Computed values

Formula  System  Theory  Remark  Stable charge across the gap of Si [e]
O interstitial near the interfaces of HfO2 on SiO2 on Si(001)  0.6 Å into the Si from interface 1, the upper (001) face of Si against SiO2, bonded to 2 Si at charge 0  HISS  one site in one model; shallow levels aren't counted; the defect moves or rebonds away from this site  0.00
B_Si–H complex near the SiO2/Si(001) interface (model 2)  located in Si, interface 1 at a distance of 8.0 Å  HSE06  one site in one model; shallow levels aren't counted  0.00
N replacing one Si atom near the interface of the HfO2/Si(001) stack after H addition  8.2 Å deep in Si, interface 2, bottom Si(001)/HfO2 interface  r2SCAN  one site in one model; shallow levels aren't counted; the passivant doesn't stay bonded at the defect  0.00
an O vacancy with added 2 H near the interface of Si4O5N2 on Si(001)  4.7 Å into the amorphous Si4O5N2 from interface 1  HISS  one site in one model; shallow levels aren't counted; its depth differs with its charge  0.00